amorphous InGaZnO4, O atom (bonded to 1 In, 1 Ga and 1 Zn; 3.37 Å from the defect) at interstitial H (charge +1; as a hydroxyl; nearest metals In at 2.3 Å, Ga at 2.4 Å, In at 2.5 Å, Ga at 2.6 Å and Ga at 2.9 Å) by LAK on r²SCAN geometries (remark: such values missed their lab check; a learned potential made the glass) => C_Q(¹⁷O) -2.97 MHz